According to PBEsol on r²SCAN geometries, vacancy-mediated migration of W in HfC (hafnium carbide) (#225) (substitutional on the Hf site, paired with V_Hf) (remark: the same calculation in r2SCAN missed its lab check; a lower path may be missing) has an activation energy of diffusion at a fixed vacancy concentration of 5.52 eV.
According to PBEsol on r²SCAN geometries, vacancy-mediated migration of Sb in AuAl$_2$ (purple plague) (#225) (substitutional on the Al site, paired with V_Al) (remark: the same calculation in r2SCAN missed its lab check) has an activation energy of diffusion at a fixed vacancy concentration of 0.54 eV.
According to RPBE on r²SCAN geometries, vacancy-mediated migration of La in AlTi$_2$N (#194) (substitutional on the Al site, paired with V_Al) (remark: the same calculation in r2SCAN missed its lab check) has an activation energy of diffusion at a fixed vacancy concentration of 0.09 eV.
At the PBEsol on r²SCAN geometries level, vacancy-mediated migration of In in TaC (tantalum carbide) (#225) (substitutional on the C site, paired with V_C) (remark: the same calculation in r2SCAN missed its lab check) shows an activation energy of diffusion at a fixed vacancy concentration of 2.97 eV.
According to optB86b-vdW on r²SCAN geometries, vacancy-mediated migration of Au in Mo$_2$C (dimolybdenum carbide) (#60) (replacing molybdenum, paired with a molybdenum vacancy, with a < c < b) (remark: the same calculation in r2SCAN missed its lab check) has an activation energy of diffusion at a fixed vacancy concentration of 2.35 eV.
According to PBEsol on r²SCAN geometries, vacancy-mediated migration of Re in TiRu (#221) (substitutional on the Ti site, paired with V_Ti) (remark: the same calculation in r2SCAN missed its lab check; may not be converged with the cell's size) has an activation energy of diffusion at a fixed vacancy concentration of 3.52 eV.
According to r²SCAN, vacancy-mediated migration of Y in Al$_3$Sc (scandium trialuminide) (#221) (Y substituting for Al together with an Al vacancy as the initial state, whose lowest-energy solute-vacancy complex places Y on an Sc site) (remark: this method missed its lab check) has an activation energy of diffusion at a fixed vacancy concentration of 0.98 eV.
According to RPBE on r²SCAN geometries, vacancy-mediated migration of Ta in Al$_3$Ni$_2$ (#164) (substitutional on the Ni site, paired with V_Ni) (remark: the same calculation in r2SCAN missed its lab check; may not be converged with the cell's size; an upper bound) has an activation energy of diffusion at a fixed vacancy concentration of 0.82 eV.
At the r²SCAN level, vacancy-mediated migration of Li in Ta$_2$C (tantalum hemicarbide) (#164) (substitutional on the Ta site, paired with V_Ta) (remark: this method missed its lab check) shows an activation energy of diffusion at a fixed vacancy concentration of 2.65 eV.
At the r²SCAN level, Ir migration by the vacancy mechanism in CuAl2 (I4/mcm) (starting from Ir on Al's site and a vacancy of Al, whose lowest pair has Ir moved to Cu's site) (remark: this method missed its lab check; a lower, disordered structure isn't counted) shows an activation energy of diffusion at a fixed vacancy concentration of 0.91 eV.
At the optB86b-vdW on r²SCAN geometries level, vacancy-mediated migration of Ga in TiN (titanium nitride) (#225) (substitutional on the N site, paired with V_N) (remark: the same calculation in r2SCAN missed its lab check) shows an activation energy of diffusion at a fixed vacancy concentration of 2.83 eV.
At the RPBE on r²SCAN geometries level, Pd migration by the vacancy mechanism in MoP (P-6m2) (on Mo's site, paired with a vacancy of Mo) (remark: the same calculation in r2SCAN missed its lab check; a structure wasn't relaxed in its final electronic state; an upper bound) shows an activation energy of diffusion at a fixed vacancy concentration of 3.53 eV.